DFT results

CsRbAu2SSe (space group Amm2) was studied in PET-MAD-S 1.6+D3(BJ) (machine-learned potential), where its modulus of rigidity (Hill average) equals 5.87 GPa, its polycrystalline Young's modulus (Hill) equals 15.75 GPa, its Voigt-Reuss-Hill Poisson ratio ν<sub>VRH</sub> equals 0.342, its v<sub>L</sub> (polycrystal) equals 2.082 km s⁻¹, its transverse elastic wave velocity in the polycrystal equals 1.019 km s⁻¹ and its θ<sub>D</sub> from elastic constants equals 103.8 K.